crystal	system	theory	remark	result
amorphous Si3N4 with 4.3 NH2 and 4.3 NH per nm²	surface N atom (bonded to 3 Si, and to Hf of the adsorbate; 1.5 Å below the adsorbate-free surface's top heavy atom) beside intact adsorbed Hf(OMe)4, coverage 0.86 per nm²	r²SCAN ΔSCF on r²SCAN+rVV10 geometries	its lab check passed, but had no case like this; one small patch, and a learned potential made the glass; the surface is metastable, as it has a lower form	N 1s XPS peak position on a binding-energy scale zeroed at the adsorbate-free surface's vacuum level and calibrated with one measured line 401.64 eV; ΔEB(N 1s) relative to the substrate line 0.62 eV; initial-state part of BE(N 1s) − BE(substrate N 1s) 0.86 eV; final-state (screening) contribution to the N 1s binding energy shift from the substrate line -0.24 eV
amorphous SiO2 with 4.1 OH per nm²	N atom (in a molecule with no bond to the surface; bonded to 2 C; accepting an H bond from O) of intact adsorbed pyridine, coverage 0.69 per nm²	PBEsol ΔSCF on r²SCAN+rVV10 geometries	its lab check passed, but had no case like this; one small patch, and a learned potential made the glass; the surface is metastable, as it has a lower form	N 1s XPS peak position on a binding-energy scale zeroed at the adsorbate-free surface's vacuum level and calibrated with one measured line 405.04 eV